transition-state theory on HSE06-D3(BJ)//r2SCAN+rVV10 predicts that the reaction [C4H9O3P]H* + Ru(EtCp)(dmpd) → [C4H9O3P]Ru(EtCp)* + Hdmpd (Ru(EtCp)(dmpd) = (2,4-dimethylpentadienyl)(ethylcyclopentadienyl)ruthenium) at a full inhibitor layer of butylphosphonic acid (bound by BuPO3H2 + OH* → PC4H10O3* + H2O; 0.7 per nm²) on methylated amorphous SiO2 with 2.8 Si-CH3/nm² and 1.4 OH/nm² (model of SiOCH) (at a gas pressure of 10 Pa, in a 1.45 nm² simulation cell) (remark: not checked against measurements; from a constrained structure, not a true saddle; one patch of a glass that a learned potential made; the slab may have a lower form; the top may be a constrained point on the way into the layer; with estimated vibrations) has a Arrhenius activation energy of the reaction from the adsorbed state (250 °C) of 1.77 eV, a log10 of the rate constant of the reaction from the adsorbed state in s⁻¹ (250 °C) of -3.4, a log10 of the reverse rate constant in s⁻¹ (250 °C) of 3.9 and a log10 of the reaction probability per collision (250 °C) of -14.0.
transition-state theory on optB88-vdW//r2SCAN+rVV10 gives the reaction [C2H3O2]* + TiCl4 → Cl* + [C2H3O2]TiCl3* at a full inhibitor layer of acetic acid (bound by AcOH → C2H3O2* + ½ H2; 7.6 per nm²), less one molecule per cell, on clean ruthenium (0001) surface (at a gas pressure of 10 Pa, in a 1.57 nm² simulation cell) (remark: not checked against measurements; from a constrained structure, not a true saddle; with estimated vibrations) a Arrhenius activation energy of the reaction from the adsorbed state (250 °C) of 0.47 eV, a log10 of the rate constant of the reaction from the adsorbed state in s⁻¹ (250 °C) of 8.2, a log10 of the reverse rate constant in s⁻¹ (250 °C) of 1.2 and a log10 of the forward rate per site in s⁻¹, ignoring the reverse reaction (250 °C) of 2.2.
transition-state theory on r2SCAN+rVV10 predicts that the reaction [C5H7O2]* + Ru(tmm)(CO)3 → [C5H7O2]Ru(tmm)(CO)2* + CO (Ru(tmm)(CO)3 = tricarbonyl(trimethylenemethane)ruthenium) at a full inhibitor layer of acetylacetone (enol) (bound by Hacac + NH2* → C5H7O2* + NH3; 3.4 per nm²), less one molecule per cell, on a-Si3N4 slab terminated by NH2 (4.3 nm⁻²) and NH (4.3 nm⁻²) (at a gas pressure of 10 Pa, in a 1.16 nm² simulation cell) (remark: not checked against measurements; an unconfirmed saddle; its edge-sharing tetrahedra may be unusually reactive; one patch of a glass that a learned potential made; the slab has a lower form; with estimated vibrations) has a Arrhenius activation energy of the reaction from the adsorbed state (250 °C) of 1.83 eV, a log10 of the prefactor of the reaction from the adsorbed state in s⁻¹ (250 °C) of 13.5, a log10 of the rate constant of the reaction from the adsorbed state in s⁻¹ (250 °C) of -4.1, a log10 of the reverse rate constant in s⁻¹ (250 °C) of 5.8 and a log10 of the reaction probability per collision (250 °C) of -16.4.
transition-state theory on HSE06-D3(BJ)//r2SCAN+rVV10 predicts that the reaction C5H7O2* + H2O → Hacac + OH* at a full inhibitor layer of acetylacetone (enol) (bound by Hacac + OH* → C5H7O2* + H2O; 3.0 per nm²) on hydroxylated ZrO2(-111) in the monoclinic phase, with 4.5 bridging OH/nm² (at a gas pressure of 10 Pa, in a 1.33 nm² simulation cell) (remark: r2SCAN+rVV10 missed its lab check on layers' densities and losses; an upper limit) has a Arrhenius activation energy of the reaction from the adsorbed state (250 °C) of 1.56 eV, a log10 of the rate constant of the reaction from the adsorbed state in s⁻¹ (250 °C) of -2.6 and a log10 of the reaction probability per collision (250 °C) of -13.2.
transition-state theory on r2SCAN+rVV10 gives the reaction O-H* + Hf(NMe2)4 → O-Hf(NMe2)3* + HNMe2 (Hf(NMe2)4 = tetrakis(dimethylamido)hafnium) at a full inhibitor layer of trimethoxy(propyl)silane (bound by Si(nPr)(OMe)3 + H* → SiC5H13O2* + CH4O; 2.5 per nm²), less one molecule per cell, on a-HfO2 with a surface OH coverage of 6.7 per nm² (at a gas pressure of 10 Pa, in a 1.19 nm² simulation cell) (remark: not checked against measurements; from a constrained structure, not a true saddle; one patch of a glass that a learned potential made; the top may be a constrained point on the way into the layer; with estimated vibrations) a Arrhenius activation energy of the reaction from the adsorbed state (250 °C) of 0.82 eV, a log10 of the prefactor of the reaction from the adsorbed state in s⁻¹ (250 °C) of 7.5, a log10 of the rate constant of the reaction from the adsorbed state in s⁻¹ (250 °C) of -0.4, a log10 of the reverse rate constant in s⁻¹ (250 °C) of 6.4 and a log10 of the reaction probability per collision (250 °C) of -11.6.
transition-state theory on optB88-vdW//r2SCAN+rVV10 gives the reaction [C4H9S]* + Ru(tmm)(CO)3 → [C4H9S]Ru(tmm)(CO)2* + CO (Ru(tmm)(CO)3 = tricarbonyl(trimethylenemethane)ruthenium) at a full inhibitor layer of butanethiol (bound by BuSH → C4H9S* + ½ H2; 5.6 per nm²) on bare TiN(100) (1.78 nm² cell, gas at 10 Pa) (remark: not checked against measurements; from a constrained structure, not a true saddle; its electronic state is in doubt; the reference layer relaxed to a lower form; with estimated vibrations) a Arrhenius activation energy of the reaction from the adsorbed state (250 °C) of 5.03 eV and a log10 of the rate constant of the reaction from the adsorbed state in s⁻¹ (250 °C) of -37.2.
transition-state theory on optB88-vdW//r2SCAN+rVV10 gives the reaction [C6H5N]H* + Hf(NMe2)4 → [C6H5N]Hf(NMe2)3* + HNMe2 (Hf(NMe2)4 = tetrakis(dimethylamido)hafnium) at a full inhibitor layer of aniline (bound by aniline + OH* → C6H6N* + H2O; 4.5 per nm²), less one molecule per cell, on a-Al2O3 with a surface OH coverage of 7.2 per nm² (at a gas pressure of 10 Pa, in a 1.11 nm² simulation cell) (remark: not checked against measurements; one patch of a glass that a learned potential made; the slab has a lower form; with estimated vibrations) a Arrhenius activation energy of the reaction from the adsorbed state (250 °C) of 1.77 eV, a log10 of the rate constant of the reaction from the adsorbed state in s⁻¹ (250 °C) of -8.2, a log10 of the reverse rate constant in s⁻¹ (250 °C) of 9.7 and a log10 of the reaction probability per collision (250 °C) of -18.7.
transition-state theory on r2SCAN+rVV10 gives the reaction HfCp(NMe2)3 → C11H22HfN3* + H* (by C-H scission; HfCp(NMe2)3 = (cyclopentadienyl)tris(dimethylamido)hafnium) at a full inhibitor layer of diethyl sulfide (bound by Et2S → C4H9S* + ½ H2; 2.7 per nm²), less one molecule per cell, on bare Cu(111) (1.48 nm² cell, gas at 10 Pa) (remark: not checked against measurements; an unconfirmed saddle; with estimated vibrations) a Arrhenius activation energy of the reaction from the adsorbed state (250 °C) of 0.69 eV, a log10 of the prefactor of the reaction from the adsorbed state in s⁻¹ (250 °C) of 12.7, a log10 of the rate constant of the reaction from the adsorbed state in s⁻¹ (250 °C) of 6.1, a log10 of the reverse rate constant in s⁻¹ (250 °C) of 10.3 and a log10 of the reaction probability per collision (250 °C) of -4.6.
transition-state theory on HSE06-D3(BJ)//r2SCAN+rVV10 predicts that the reaction O-H* + MoCl5 → O-MoCl4* + HCl at a full inhibitor layer of 3-hexyne (bound by hexyne + H* → C6H11*; 2.7 per nm²), less one molecule per cell, on a-TiO2 with a surface OH coverage of 4.1 per nm² (at a gas pressure of 10 Pa, in a 1.46 nm² simulation cell) (remark: not checked against measurements; an unconfirmed saddle; its electronic state is in doubt; one patch of a glass that a learned potential made; with estimated vibrations) has a Arrhenius activation energy of the reaction from the adsorbed state (400 °C) of 1.09 eV, a log10 of the rate constant of the reaction from the adsorbed state in s⁻¹ (400 °C) of 5.0, a log10 of the reverse rate constant in s⁻¹ (400 °C) of 9.4 and a log10 of the reaction probability per collision (400 °C) of -1.3.
transition-state theory on rev-vdW-DF2//r2SCAN+rVV10 gives the reaction [C2H3O2]* + HfCp2Cl2 → Cl* + [C2H3O2]Hf(C5H5)2Cl* (HfCp2Cl2 = dichlorobis(cyclopentadienyl)hafnium) at a full inhibitor layer of acetic acid (bound by AcOH → C2H3O2* + ½ H2; 7.4 per nm²) on clean tungsten (110) surface (at a gas pressure of 10 Pa, in a 1.48 nm² simulation cell) (remark: not checked against measurements; from a constrained structure, not a true saddle; with estimated vibrations) a Arrhenius activation energy of the reaction from the adsorbed state (250 °C) of 5.52 eV, a log10 of the rate constant of the reaction from the adsorbed state in s⁻¹ (250 °C) of -41.2 and a log10 of the reaction probability per collision (250 °C) of -55.5.
transition-state theory on r2SCAN+rVV10 gives the reaction O-H* + MoOF4 → O-MoOF3* + HF on a-Ta2O5 with a surface OH coverage of 4.7 per nm² (at a gas pressure of 10 Pa, in a 1.27 nm² simulation cell) (remark: this method missed its lab check on sticking probabilities; a lower path may exist; a proton moves first, over the path's highest saddle; includes a surface proton's move; one patch of a glass that a learned potential made; the slab has a lower form; with estimated vibrations) a Arrhenius activation energy of the reaction from the adsorbed state (250 °C) of 0.39 eV, a log10 of the prefactor of the reaction from the adsorbed state in s⁻¹ (250 °C) of 12.2 and a log10 of the rate constant of the reaction from the adsorbed state in s⁻¹ (250 °C) of 8.5.
transition-state theory on HSE06-D3(BJ)//r2SCAN+rVV10 gives the reaction [C4H9S]* + Ru(EtCp)2 → EtCp* + [C4H9S]Ru(EtCp) (Ru(EtCp)2 = bis(ethylcyclopentadienyl)ruthenium) at a full inhibitor layer of butanethiol (bound by BuSH + OH* → C4H9S* + H2O; 5.6 per nm²) on Cu2O(100) with 5.6 bridging OH per nm² (a model of copper's native oxide) (1.43 nm² cell, gas at 10 Pa) (remark: not checked against measurements; a surface atom is drawn up, over an unknown barrier; an inhibitor lifts off the surface, over an unknown barrier; crowded by its periodic images; from a constrained structure, not a true saddle; with estimated vibrations) a Arrhenius activation energy of the reaction from the adsorbed state (250 °C) of 6.77 eV and a log10 of the rate constant of the reaction from the adsorbed state in s⁻¹ (250 °C) of -51.2.